{"formula": "Cu4V6WTcO24", "sg": "P21/c", "xc": "r²SCAN+U+rVV10", "magnetization M [μ_B/atom]": 0.00}
{"formula": "sodium strontium iridium boride (NaSr₂Ir₆B₆)", "sg": "Fddd", "xc": "r²SCAN", "bulk elastic modulus [GPa]": 176}